crystal  case  method  remark  thermochemical threshold Eth(0 K) [eV]
the gas-phase dissociative ionization e⁻ + Mo(NtBu)Cl → Mo(NtBu) + Cl⁺ + 2 e⁻  -  ωB97M-V//ωB97X-D3(BJ)  not checked against measurements; a ground state's spin is unsure  17.99
the gas-phase dissociative ionization e⁻ + PtO(OH) → PtO + OH⁺ + 2 e⁻  -  ωB97M-V//ωB97X-D3(BJ)  not checked against measurements  16.34
the gas-phase ion-pair formation e⁻ + SiCpCl3 → SiCpCl2⁺ + Cl⁻ + e⁻  -  ωB97M-V//ωB97X-D3(BJ)  not checked against measurements  7.62
electron-impact dissociative attachment of InH₂I gas forming InHI and H⁻  -  B2GP-PLYP-D3(BJ)//ωB97X-D3(BJ)  not checked against measurements  2.25
gas-phase dissociative ionization e⁻ + YCl2(OiPr) → YCl(OiPr)⁺ + Cl + 2 e⁻  -  ωB97M-V//ωB97X-D3(BJ)  not checked against measurements  11.21
the gas-phase dissociative electron attachment e⁻ + TiOCl2 → TiOCl + Cl⁻  -  PBE0-D3(BJ)//ωB97X-D3(BJ)  not checked against measurements  0.99
the gas-phase dissociative electron attachment e⁻ + AlF2Br → AlF2⁻ + Br  -  B2GP-PLYP-D3(BJ)//ωB97X-D3(BJ)  not checked against measurements  2.34
gas-phase reaction e + BH₂(CF₃) → CF₃⁺ + BH₂ + 2e  -  CCSD(T)//ωB97X-D3(BJ)  not checked against measurements  13.45
electron-impact dissociative attachment of ZrCl₂(OH)₂ gas forming ZrCl(OH)₂ and Cl⁻  -  B2GP-PLYP-D3(BJ)//ωB97X-D3(BJ)  not checked against measurements  1.57
electron-impact dissociative attachment of RhHCl gas forming RhH and Cl⁻  -  B2GP-PLYP-D3(BJ)//ωB97X-D3(BJ)  not checked against measurements  -0.35
dissociative electron attachment to gas-phase SeS₂ yielding SeS⁻ + S  -  CCSD(T)//ωB97X-D3(BJ)  not checked against measurements  0.50
the gas-phase dissociative electron attachment e⁻ + GeMe2(tBu) → GeMe(tBu) + CH3⁻  -  ωB97M-V//ωB97X-D3(BJ)  not checked against measurements  2.04
the gas-phase dissociative electron attachment e⁻ + Ru(NH2) → Ru⁻ + NH2  -  r2SCAN-D4//ωB97X-D3(BJ)  not checked against measurements; an atom's spin-orbit lowering may be too small  1.85
gas-phase dissociative electron attachment e⁻ + BH2(SiMe3) → BH2 + SiMe3⁻  -  PBE0-D3(BJ)//ωB97X-D3(BJ)  not checked against measurements  2.87
gas-phase dissociative ionization e⁻ + Zr(NMe2)(OH)3 → Zr(OH)3 + NMe2⁺ + 2 e⁻  -  B2GP-PLYP-D3(BJ)//ωB97X-D3(BJ)  not checked against measurements; a ground state's spin is unsure; the ion is taken intact, though it has a lower isomer  12.55
the gas-phase dissociative ionization e⁻ + triazole → C2H2N3⁺ (SMILES C1=NC=N[N]1) + H + 2 e⁻  parent molecule: 1,2,4-triazole  r2SCAN-D4//ωB97X-D3(BJ)  a ground state's spin is unsure  14.58
electron-impact dissociative attachment of IrI₃ gas forming IrI₂ and I⁻  -  r2SCAN-D4//ωB97X-D3(BJ)  not checked against measurements; a ground state's spin is unsure  -1.52
gas-phase dissociative electron attachment e⁻ + BMe2(CH2tBu) → BMe(CH2tBu)⁻ + CH3  -  ωB97M-V//ωB97X-D3(BJ)  not checked against measurements  4.15
the gas-phase dissociative ionization e⁻ + ScCp2 → ScCp + Cp⁺ + 2 e⁻  -  PBE0-D3(BJ)//ωB97X-D3(BJ)  not checked against measurements  12.65
gas-phase ion-pair formation e⁻ + SbMe2 → SbMe⁺ + CH3⁻ + e⁻  -  CCSD(T)//ωB97X-D3(BJ)  not checked against measurements  10.11
dissociative electron attachment to gas-phase H₂Se yielding SeH⁻ + H  -  CCSD(T)//ωB97X-D3(BJ)  not checked against measurements  1.17
the gas-phase dissociative ionization e⁻ + NbS2 → NbS + S⁺ + 2 e⁻  -  ωB97M-V//ωB97X-D3(BJ)  not checked against measurements  15.26
gas-phase ion-pair formation e⁻ + Mo(O)Me → MoMe⁺ + O⁻ + e⁻  -  ωB97M-V//ωB97X-D3(BJ)  not checked against measurements; unsure, as CCSD(T) disagrees  11.66
gas-phase dissociative electron attachment e⁻ + MoO2Cl(OMe) → MoOCl(OMe) + O⁻  -  r2SCAN-D4//ωB97X-D3(BJ)  not checked against measurements  5.15